Simulation summary

Within r2SCAN+rVV10, the 6-cation-layer brookite TiO$_{2}$(100) slab in vacuum (indexed on a 9.2 × 5.4 × 5.1 Å cell, with 1 × (O replaced by 2 F) on each face per 28 Å² cell) (remark: not checked against measurements; these methods wrongly put other TiO2 phases below rutile) is found to have an energy relative to the bulk rutile (P42/mnm) phase and free HF and H2O at 0 K of 70.8 meV per cation and an energy of the parent bulk crystal relative to bulk rutile (P42/mnm) of -15.8 meV per cation.